Computed values

* tetragonal CaZr(AsO$_{4}$)$_{2}$ (space group I$\bar{4}$m2, No. 119): hybrid DFT (HSE06) lattice thermal conductivity along a at 300 K by the Boltzmann equation in HSE06 7.24 W/(m K), lattice thermal conductivity along b at 300 K by the Boltzmann equation in HSE06 7.24 W/(m K), lattice thermal conductivity along c at 300 K by the Boltzmann equation in HSE06 10.79 W/(m K), free path beyond which half of the heat is carried at 300 K by the Boltzmann equation in HSE06 28.5 nm, mean lattice thermal conductivity with one isotope of each element at 300 K by the Boltzmann equation in HSE06 8.46 W/(m K), share of the heat-carrying phonons' scattering that is by four-phonon collisions at 300 K by the Boltzmann equation in HSE06 5.9 %